PbCl2, 2D sheet, parallel bilayer, Cl-on-Pb stacking
functional: LDA
ionization potential: 7.18 eV

HfZrTi2O8 in P21, (2+2) SL
functional: GGA-PBEsol
mass per unit volume: 6.103 g cm⁻³
mean distance to the closest neighbouring atom: 1.952 Å
unit cell dimension a: 5.619 Å
length of lattice vector b: 5.072 Å
unit-cell edge length c: 9.423 Å
lattice angle β of the conventional cell: 90.01 deg

SrBaHfSnO6 in P4/mmm, (2+2) SL
functional: HSE06@PBE
calculated bandgap: 4.07 eV

Fe2Co2NiPt in P4mm, (1+1) SL
functional: GGA-PBEsol
mass per unit volume: 11.53 g cm⁻³
mean distance to the closest neighbouring atom: 2.482 Å
unit cell dimension a: 2.575 Å
unit-cell edge length c: 10.50 Å
mean nearest-neighbour (NN) distance of nickel for a coordination number of 12: 2.501 Å
mean nearest-neighbour (NN) distance of platinum for a coordination number of 12: 2.619 Å

CdI2, 2D sheet
functional: GGA-PBE
remark: doubtful: it includes the strain energy of another functional's geometry
E_form: -0.73 eV per atom

CoCuAs2P2 in P-1, (2+2) SL
functional: GGA-PBEsol
average DOS within approximately ±0.4 eV of the Fermi level: 0.324 states/eV per atom

V3Mn3SnPb in P-6m2, 1 + 1 superlattice
functional: GGA-PBEsol
average DOS within approximately ±0.4 eV of the Fermi level: 0.874 states/eV per atom
spin polarization near E_F: 20.54 %
largest on-site spin moment: 1.286 μB

NbMoNi6 in Pmm2, 1 + 1 superlattice
functional: PW91
volume: 12.1 Å³ per atom